[r2SCAN] tetragonal Zr2PtRu3Si4 (P-4m2): mass per unit volume = 8.405 g/cm³, mean nearest-neighbour distance = 2.476 Å, unit-cell parameter a = 4.033 Å, lattice parameter c = 9.633 Å, mean radius of the first coordination shell around the ruthenium site = 2.361 Å
[r²SCAN+rVV10] tetragonal Sr2RhPt3Si4 (P-4m2): volume = 17.8 Å³/atom
[rev-vdW-DF2] hexagonal ZnSnSSe (P6_3mc), +1% (0001) biaxial strain, out-of-plane dimension fixed: orientationally averaged effective hole mass (harmonic average) = 0.598 m_0, strain energy per atom = 1.291 meV atom⁻¹, mean in-plane stress σ∥ (positive = tensile) = 0.884 GPa
[HSE06] orthorhombic ZrB (Pnma): density of electronic states g(E) within roughly 0.2 eV on either side of the Fermi level = 0.403 states/eV per atom, arithmetic mean of the Voigt and Reuss shear moduli = 160.7 GPa, E_Hill = 376.0 GPa, νH = 0.170, longitudinal acoustic velocity (polycrystalline average) = 8.011 km/s, polycrystalline shear wave velocity = 5.050 km/s